Within optB88-vdW, monoclinic WSTe [No. 6] is found to have a directionally averaged hole effective mass (harmonic mean) of 1.279 m_e.
Tl2PtBr4 [P4/mmm] was studied in DFT (PBEsol), where its directionally averaged hole effective mass (harmonic mean) equals 0.450 m_e.
Within DFT-LDA, rhombohedral AlPSe3 [No. 146] is found to have a directionally averaged hole effective mass (harmonic mean) of 0.523 m_e.
Within DFT-LDA, trigonal MgCdZnSe3 [No. 156] is found to have a directionally averaged hole effective mass (harmonic mean) of 0.250 m_e.